Calculated properties

monoclinic Zn2H4C(CO3)2 [Cm] / DFT-PBEsol / mass density 3.00 g/cc
rhombohedral WNbNaO6 [R3] / DFT (r2SCAN) / mass density 5.72 g/cc / signed distance to the hull of all other phases (positive above) 17 meV atom⁻¹ / cohesive energy 6.16 eV per atom
cubic ZnYbH3 [Pm-3m] / DFT (r2SCAN) / mass density 7.80 g/cc / signed distance to the hull of all other phases (positive above) 345 meV atom⁻¹ / cohesive energy 2.23 eV per atom / DOS at EF 0.25 per eV per atom
hexagonal ScCsI3 [P63/mmc] / r2SCAN+rVV10 / mass density 4.66 g/cc / signed distance to the hull of all other phases (positive above) -13 meV atom⁻¹
monoclinic Ga3AsO6 [Pm] / r2SCAN+D4 / mass density 5.07 g/cc / signed distance to the hull of all other phases (positive above) 65 meV atom⁻¹
triclinic Hg3Sb2O2F8 [P-1] / r2SCAN+rVV10 / mass density 7.08 g/cc / signed distance to the hull of all other phases (positive above) -5 meV atom⁻¹ / cohesive energy 3.29 eV per atom
tetragonal tantalum monohydride [P42/mmc] / DFT (r2SCAN) / mass density 14.57 g/cc / signed distance to the hull of all other phases (positive above) 99 meV atom⁻¹ / DOS at EF 0.22 per eV per atom; vs measured: TaH (phase not stated): density = 15.1 g/cm³ (given as specific gravity)
rhombohedral CuPdH2 [R-3m] / DFT (r2SCAN) / mass density 8.93 g/cc / cohesive energy 3.11 eV per atom / DOS at EF 0.16 per eV per atom